DFT results

LiY6Mg22 (Fm-3m) | r2SCAN | heat of formation: -0.09 eV atom⁻¹
kappa-Al2O3 | r2SCAN | heat of formation: -3.28 eV atom⁻¹ [measured: formation enthalpy = -1662.3 kJ/mol (κ, 298.15 K)]
NiAs2O4 (P42/mbc) | r2SCAN | heat of formation: -1.27 eV atom⁻¹
Au4BaZn6 (P-6m2, no. 187) | r2SCAN | heat of formation: -0.36 eV atom⁻¹
MgAs2O5 (P21/c) | r2SCAN | heat of formation: -1.79 eV atom⁻¹
Lu2ZrN3 (P63/mmc) | r2SCAN | heat of formation: -2.00 eV atom⁻¹
AsSSi (P2/m, no. 10) | HSE06+D3 | heat of formation: -0.34 eV atom⁻¹
CuO4Se (P-1, no. 2) | r2SCAN+U+rVV10 | heat of formation: -0.75 eV atom⁻¹ [measured: CuO4Se (phase not stated): formation enthalpy = -114.36 kcal/mol (298 K)]
Co6Hf4Sc3 (P4/m, no. 83) | r2SCAN | heat of formation: -0.31 eV atom⁻¹
B2Mg3O6 (Pnnm, no. 58) | r2SCAN | heat of formation: -2.88 eV atom⁻¹
CdGa4Sb4Se (R3m) | r2SCAN+rVV10 | heat of formation: -0.30 eV atom⁻¹
AlCsLiNaO3 (Cc, no. 9) | PBE0 | heat of formation: -2.14 eV atom⁻¹
N10Si7Sr (Pc, no. 7) | r2SCAN | heat of formation: -1.31 eV atom⁻¹
GeSeTi (P4/nmm, no. 129) | r2SCAN+rVV10 | heat of formation: -0.90 eV atom⁻¹
CsRh28Te4 (P4/mmm, no. 123) | r2SCAN | heat of formation: -0.11 eV atom⁻¹
Ag3O5S (Cc, no. 9) | r2SCAN | heat of formation: -0.72 eV atom⁻¹
Sb2V (I4/mcm, no. 140) | r2SCAN | heat of formation: -0.09 eV atom⁻¹
Lu2UTiO8 (C2) | HSE06 | heat of formation: -3.44 eV atom⁻¹
Al2Li2SeTe3 (C2, no. 5) | HSE06+D3 | heat of formation: -0.90 eV atom⁻¹
Lu14O47Si14 (Cm, no. 8) | r2SCAN | heat of formation: -3.40 eV atom⁻¹
CdMg2P2 (I-42d, no. 122) | r2SCAN | heat of formation: -0.52 eV atom⁻¹
AsLaNaO12ReSrW (I-4, no. 82) | HSE06 | heat of formation: -2.29 eV atom⁻¹
Cd3HgIn8Se16 (P-42m, no. 111) | r2SCAN+rVV10 | heat of formation: -0.68 eV atom⁻¹
AsO5V (Pnma, no. 62) | r2SCAN+rVV10 | heat of formation: -1.90 eV atom⁻¹